When the silicon recoil atom in Si2N2O (disilicon dinitride oxide) (sinoite structure, c < b < a, PKA bonded to 3 N and 1 O, 200-atom cell, 0 K, recoil along [-0.25 0.69 1], 46° from the nearest bond direction, impact parameter 0.5 Å to the O atom 3.3 Å ahead) is calculated with r2SCAN molecular dynamics, the greatest distance of the primary recoil atom from its original site for an initial kinetic energy of 11.9 eV is 1.60 angstrom, the greatest distance of the primary recoil atom from its original site for an initial kinetic energy of 14.3 eV is 1.72 angstrom, the greatest distance of the primary recoil atom from its original site for an initial kinetic energy of 17.2 eV is 1.84 angstrom, the greatest distance of the primary recoil atom from its original site for an initial kinetic energy of 20.6 eV is 2.04 angstrom, the greatest distance of the primary recoil atom from its original site for an initial kinetic energy of 24.8 eV is 2.37 angstrom and the greatest distance of the primary recoil atom from its original site for an initial kinetic energy of 29.7 eV is 2.62 angstrom.
We ran r2SCAN molecular dynamics on the indium recoil atom in ordered In0.5Ga0.5As (CuAu-ordered zinc blende, PKA bonded to 4 As, 144-atom supercell, 0 K, recoil ≈3° off [001], 50° from the nearest bond direction, impact parameter 2.0 Å to the As atom 1.7 Å ahead) and found that its greatest distance of the primary recoil atom from its original site for an initial kinetic energy of 18.8 eV is 6.12 angstrom and its greatest distance of the primary recoil atom from its original site for an initial kinetic energy of 20.6 eV is 6.27 angstrom.
When the arsenic recoil atom in GaAs (gallium monoarsenide) [F-43m] (4 Ga nearest neighbours, 144-atom supercell at 0 K, initial velocity ~3° from [110] and 33° from the vector to one of those neighbours, aimed to pass 0.2 Å from the As atom 4.0 Å ahead) is calculated with r2SCAN molecular dynamics, the greatest distance of the primary recoil atom from its original site for an initial kinetic energy of 18.8 eV is 4.85 angstrom.
When the nitrogen recoil atom in BN (boron nitride) [F-43m] (primary knock-on atom with 4 bonds to B, directed along [-0.2 -1 -0.57], 29° from head-on with a bonded neighbor, aimed 0.8 Å wide of the B atom 1.4 Å ahead, 184-atom system at 0 K) is calculated with r2SCAN molecular dynamics, the greatest distance of the primary recoil atom from its original site for an initial kinetic energy of 11.9 eV is 0.77 angstrom, the greatest distance of the primary recoil atom from its original site for an initial kinetic energy of 17.2 eV is 0.98 angstrom, the greatest distance of the primary recoil atom from its original site for an initial kinetic energy of 24.8 eV is 1.34 angstrom, the greatest distance of the primary recoil atom from its original site for an initial kinetic energy of 29.7 eV is 2.36 angstrom, the greatest distance of the primary recoil atom from its original site for an initial kinetic energy of 32.6 eV is 2.45 angstrom and the greatest distance of the primary recoil atom from its original site for an initial kinetic energy of 35.7 eV is 2.51 angstrom.
When the aluminum recoil atom in AlN (aluminium nitride) [P6_3mc] (wurtzite phase, PKA bonded to 4 N, 192 atoms, T = 0 K, launched ~3° off [10-10] and 59° off the vector to a bonded neighbor, aimed to miss the N atom 3.6 Å ahead by 0.5 Å) is calculated with r2SCAN molecular dynamics, the greatest distance of the primary recoil atom from its original site for an initial kinetic energy of 35.7 eV is 2.72 angstrom, the greatest distance of the primary recoil atom from its original site for an initial kinetic energy of 42.8 eV is 3.05 angstrom, the greatest distance of the primary recoil atom from its original site for an initial kinetic energy of 51.4 eV is 3.80 angstrom, the greatest distance of the primary recoil atom from its original site for an initial kinetic energy of 61.6 eV is 5.03 angstrom, the greatest distance of the primary recoil atom from its original site for an initial kinetic energy of 74 eV is 5.22 angstrom and the greatest distance of the primary recoil atom from its original site for an initial kinetic energy of 88.7 eV is 5.12 angstrom.